crystal & symmetry & case & method & change of the cell's net moment with one Au atom added [μB] \\
\hline
Hf$_2$B$_3$ & Cmcm & Au interstitial & r²SCAN & 0.00 \\